DFT results

## Ba2SrNBi (P2/m, No. 10)
PBE0 results
computed largest Eg near the Fermi energy: 0.908 eV
computed highest occupied to lowest unoccupied eigenvalue gap: 0.908 eV